{"formula": "a bilayer of α-In2Se3 (fourfold side down) on α-In2Se3 (fourfold side up) in AcBbA AcCbA stacking", "case": "sites lettered from the bottom, anions in capitals", "xc": "r²SCAN+rVV10", "remark": "not checked against measurements", "energy relative to AcBbA BaAcB stacking [meV per unit cell]": 89.80, "vertical separation between the closest atomic planes of neighboring layers [Å]": 3.910}
{"formula": "CH3 on fluorinated α-Al2O3(0001) with 15.3 bridging F/nm²", "case": "coverage 0.73 per nm², intact", "xc": "r²SCAN+rVV10", "remark": "not checked against measurements", "E_slab+ads − E_slab − E_ads,free [eV]": -0.11}
{"formula": "the aqueous cleavage of the Si-O bond of Si(OH)3-OSn(OH)3 (a cluster model of a silicate of Sn) by water", "case": "3 further explicit waters, in pure water, associative path", "xc": "ωB97M-V/SMD//B3LYP-D4", "remark": "this method missed its lab check; the change with temperature is unreliable; the metal has fewer neighbors than in many solids, so may react far more easily than its film; the metal may hold too few waters; forms with a further bridge, which can be much lower, were left out", "Gibbs free energy barrier at 80 °C (largest rise from the reactants or any preceding minimum) [kJ/mol]": 66.1, "common logarithm of the transition-state theory (TST) rate per bond per second in pure water at 80 °C": 3.1, "Gibbs free energy barrier at 160 °C (largest rise from the reactants or any preceding minimum) [kJ/mol]": 67.9, "common logarithm of the transition-state theory (TST) rate per bond per second in pure water at 160 °C": 4.8}
{"formula": "lithium- and phosphorus-codoped wurtzite AlN, with 8.33% and 8.33% of cation sites occupied, respectively", "case": "stress-free, one quasi-random Al40Li4P4N48 cell, single domain", "xc": "HSE06", "remark": "not checked against measurements", "piezoelectric tensor element e33 [C/m²]": 1.25, "piezoelectric tensor element e31 [C/m²]": -0.53, "piezoelectric tensor element e15 [C/m²]": -0.28, "e31,eff of a substrate-clamped thin film [C/m²]": -0.97}
{"formula": "an O vacancy near the interface of amorphous Al2O3 on amorphous In3GaZn2O8", "case": "5.2 Å into the amorphous Al2O3 from interface 2, at a site bonded to 3 Al", "xc": "HSE06", "remark": "one site in one model; one charge is only metastable; the defect moves or rebonds away from this site; a lower structure may be missing; this method missed its lab check", "(+2/0) charge transition level above the a-Al2O3 VBM [eV]": 4.33, "thermodynamic transition level (+2/0), energy below the conduction band minimum of amorphous Al2O3 [eV]": 1.11}
{"formula": "InGaZnO4 in the amorphous state", "case": "In atom (neighbours O at 2.06, 2.08, 2.16, 2.28 and 2.38 Å; H at 2.35 Å; nearest metal Zn at 3.18 Å; 2.35 Å from the defect) at interstitial H (charge 0; as H on metal; nearest metals Zn at 1.7 Å, Zn at 1.8 Å, In at 2.4 Å, Zn at 2.5 Å and In at 3.2 Å)", "xc": "HSE06 on r²SCAN geometries", "remark": "a learned potential made the glass; this method's Ga and In couplings were 30 to 70% too small in two measured radicals; the isotropic part lacks core polarization; this form is never the stable one in HSE06", "isotropic hyperfine constant A_iso of ¹¹⁵In [MHz]": -145, "principal ¹¹⁵In hyperfine coupling constant of least magnitude [MHz]": -140, "intermediate-magnitude principal value of the ¹¹⁵In hyperfine tensor [MHz]": -145, "¹¹⁵In HFCC (largest-magnitude principal component) [MHz]": -148}
{"formula": "the reaction Co(cyclo[CCHCHCHCH])(Cp)* → Co(Cp)* + cyclo[CCHCHCHCH]* on Al/Co-terminated CoAl(110)", "xc": "optB88-vdW//rev-vdW-DF2", "remark": "this method puts whole depositions too far uphill", "energy of reaction with all species adsorbed separately [eV]": 0.41}
{"formula": "the gas-phase dissociative ionization e⁻ + MoH2F → MoHF⁺ + H + 2 e⁻", "xc": "PBE0-D3(BJ)//ωB97X-D3(BJ)", "remark": "not checked against measurements", "0 K thermochemical threshold energy [eV]": 11.05}
{"formula": "B substituting for one Ta atom at a depth of 3.3 Å in Si-terminated TaSi2(10-12)", "case": "B relaxes off the site", "xc": "rev-vdW-DF2", "remark": "this method missed its lab check on pure metals; metastable, as the impurity lies lower away from the site", "B-on-Ta defect formation energy E_f (chemical potentials: gas-phase BH3 − 3/2 H2 for B, elemental solid for Ta) [eV]": 2.67}
{"formula": "OH-terminated α-cristobalite SiO2(101) bearing 4.9 single Si–OH groups per square nanometer", "case": "Cl atom (in Cl2HSi; bonded to Si; one of 2 alike) of the adsorbed product of the step O-H* + SiHCl3 → O-SiHCl2* + HCl, coverage 0.61 per nm²", "xc": "PBEsol ΔSCF on r²SCAN+rVV10 geometries", "remark": "not checked against measurements; the product may have lower forms", "Cl 2p3/2 binding energy minus that of Cl bonded to Si in gaseous SiHCl3 [eV]": -0.17}
{"formula": "interstitial O in amorphous In-Zn oxide (In:Zn = 2:1)", "case": "at a site where it rests at charge 0 as a peroxide ion, with O bonded to Zn at 2.02 Å, In at 2.31 Å, and O bonded to In at 2.12 Å, Zn at 2.15 Å, Zn at 2.16 Å", "xc": "HSE06 (relaxed in HSE06)", "remark": "a learned potential made the glass; not checked against measurements, and a related check on crystals missed; one site in one model; a lower form of another sort isn't counted", "effective U of the defect [eV]": -1.00}
{"formula": "rupture of the In–O linkage of In(OH)2(H2O)–OSi(OH)3 (a molecular model of indium silicate) on reaction with HF in water", "case": "3 further explicit waters, etchant at 1 mol/L, a path on which the metal first binds the new group", "xc": "ωB97M-V/SMD//B3LYP-D4", "remark": "this method missed its lab check; includes the metal's uptake of water; the metal may hold too few waters; forms with a further bridge, which can be much lower, were left out", "Gibbs free energy of the product complex relative to the separated reactants at 25 °C [kJ/mol]": -35.0}
{"formula": "thermally driven ALD of Rh on rhodium (111) by successive doses of (1,5-cyclooctadiene)(2,4-pentanedionato)rhodium, O3 and H2", "case": "doses: 10 Pa for 2 s then 100 Pa for 10 s then 100 Pa for 10 s, with 5 s purges, acac: acetylacetonate, cod: 1,5-cyclooctadiene", "xc": "a mean-field microkinetic model on optB88-vdW//rev-vdW-DF2 (worse than guessing on published processes)", "remark": "this model missed its lab check; the model has no sink for the precursor's carbon, so any that stays limits growth; no growth of Rh; that may be false, as this functional puts deposition too far uphill; not yet steady", "net Rh growth per cycle at 100 °C [atoms/nm²]": 0.012}
{"formula": "gas-phase ion-pair formation e⁻ + SiH2MeCl → SiHMeCl⁺ + H⁻ + e⁻", "xc": "ωB97M-V//ωB97X-D3(BJ)", "remark": "not checked against measurements", "0 K thermochemical threshold energy [eV]": 10.30}
{"formula": "SiMe3Cl adsorbed on fluorinated β-Ga2O3(010), with 2.9 terminal F and 8.7 bridging F per nm²", "case": "coverage 0.73 per nm², reacted: split into SiC3H9 (on F) and Cl (on Ga), 1 Si-Cl bond opened", "xc": "HSE06-D3//r²SCAN+rVV10", "remark": "not checked against measurements; the surface is metastable, as it has a lower form; other products may be lower", "E_ads for reactive adsorption from the gas phase (negative if exothermic) [eV]": -1.93}
{"formula": "clean (001) face of TiSi2 in the C54 structure", "case": "C atom (bonded to 2 O and C, and to Si of the surface) of intact adsorbed EtCOOH, coverage 0.64 per nm²", "xc": "r²SCAN ΔSCF on r²SCAN+rVV10 geometries", "remark": "not checked against measurements; the thin slab distorts; the surface is metastable, as it has a lower form; a bond of the surface opens", "C 1s CLS (reference: C bonded to 2 O and C in gas-phase C2H5CO2H, work function φ of the adsorbate-free surface added) [eV]": -3.98, "initial-state part of the C 1s shift (relative to C bonded to 2 O and C in gaseous EtCOOH, after adding the adsorbate-free surface's work function) [eV]": -0.36, "final-state (screening) part of the C 1s shift (relative to C bonded to 2 O and C in gaseous EtCOOH, after adding the adsorbate-free surface's work function) [eV]": -3.62}
{"formula": "dissociative electron attachment to gas-phase HfF4(THF) yielding HfF4⁻ and tetrahydrofuran", "case": "thf: tetrahydrofuran", "xc": "ωB97M-V//ωB97X-D3(BJ)", "remark": "not checked against measurements", "0 K thermochemical threshold energy [eV]": 0.69}
{"formula": "clean Si(001)-2×1, with its top layer of Ge", "case": "reaction Si2H6(g) → Si2H5* + H* (dissociative adsorption) at the two atoms of one dimer (bare Ge and bare Ge), 2.36 nm² cell", "xc": "r²SCAN+rVV10", "remark": "this method missed its lab check on barriers", "forward reaction barrier from the adsorbed state [eV]": 0.50, "E_TS − E(separated reactants) [eV]": -0.07, "energy barrier of the reverse step [eV]": 1.77, "max(E_j − E_i) over all states i and later states j of the reaction path [eV]": 0.50}
{"formula": "amorphous In-Ga-Zn oxide (In:Ga:Zn = 1:1:2)", "case": "O atom (bonded to 1 In and 2 Ga; 2.79 Å from the defect) at interstitial H (charge +1; as a hydroxyl; nearest metals Zn at 2.3 Å, Ga at 2.4 Å, Ga at 2.7 Å, Zn at 2.9 Å and Zn at 3.1 Å)", "xc": "HSE06 on r²SCAN geometries", "remark": "such values missed their lab check; a learned potential made the glass; includes a lasting rearrangement of the glass", "¹⁷O quadrupolar coupling constant C_Q [MHz]": 5.61}
{"formula": "In-Zn-O in the amorphous phase (In:Zn at. ratio 1:2)", "case": "In atom (neighbours O at 2.08, 2.13, 2.14, 2.20 and 2.24 Å; nearest metal Zn at 2.88 Å), defect-free, quenched sample 2", "xc": "LAK ΔSCF on r²SCAN geometries", "remark": "not checked against measurements; a learned potential made the glass", "ΔE_B(In 3d) with respect to the pristine-film In average [eV]": 0.14}
{"formula": "initially clean rutile TiO2(110) with 7.8 adsorbed HBr molecules per nm²", "case": "1.15 nm² cell", "xc": "r²SCAN+rVV10", "remark": "from a provisional projection; sensitive to the slab's thickness", "avg. ICOHP (O–Ti back bonds, intact), before modification, surface O binding 1 added H [eV]": -6.06, "avg. ICOHP (O–Ti back bonds, intact), after modification, surface O bound to 1 added H [eV]": -3.97}
{"formula": "Y-doped monoclinic HfO2 (P21/c) with Y on 6.25% of cation sites and charge-compensating vacancies on 1.56% of O sites", "case": "clamped to the polar phase's (001) plane at +1% biaxial strain, in its own lowest orientation, one quasi-random Hf30Y2O63 cell", "xc": "HSE06 on r²SCAN+rVV10 geometries", "remark": "not checked against measurements", "computed energy gap (counting any defect levels) [eV]": 5.2}
{"formula": "ionizing electron–V(NH2)4 collision producing V(NH2)3 + NH2⁺ + 2e in the gas phase", "xc": "B2GP-PLYP-D3(BJ)//ωB97X-D3(BJ)", "remark": "not checked against measurements", "0 K thermochemical threshold energy [eV]": 14.52}
{"formula": "gas-phase dissociative ionization e⁻ + SiHMe(OEt)2 → SiHMe(OEt)⁺ + OEt + 2 e⁻", "xc": "ωB97M-V//ωB97X-D3(BJ)", "remark": "not checked against measurements; a structure keeps a stray imaginary mode", "0 K thermochemical threshold energy [eV]": 11.32}